First-principles data

1. ALD surface step Rh(CH2CHCH2)3* + H* → Rh(CH2CHCH2)2* + CH3CHCH2* on Rh(111) with 5.1 nm⁻² of preadsorbed H, surface cell area 1.57 nm²: optB88-vdW//rev-vdW-DF2 (remark: the same calculation in rev-vdW-DF2 missed its lab check on clean surfaces' barriers; a lower path, on which other bonds change too, may exist; the path may rise further; only an estimate, as no saddle converged) E_TS − E_IS, with the reactants adsorbed separately as the initial state 0.43 eV
2. reaction of adsorbed H2O with adsorbed Cl to form adsorbed HCl and adsorbed OH on the Al-terminated (10-11) facet of Ni2Al3: RPBE//rev-vdW-DF2 (remark: a lower minimum lies just before the saddle; the top lies below the separated reactants or products) E_TS − E_IS, with the reactants adsorbed separately as the initial state 0.66 eV
3. reaction Ir(acac)(CO)2* + O* → Ir(acac)(CO)* + CO2* on Ir(100), acac: acetylacetonate: optB88-vdW//rev-vdW-DF2 (remark: the same calculation in rev-vdW-DF2 missed its lab check; only an estimate, as no saddle converged) E_TS − E_IS, with the reactants adsorbed separately as the initial state 1.17 eV
4. the reaction HCOOH* + Br* → HCOO* + HBr* on Mo(111): rev-vdW-DF2 (remark: this method missed its lab check; the path's real top is probably higher; only an estimate, as no saddle converged) E_TS − E_IS, with the reactants adsorbed separately as the initial state 1.51 eV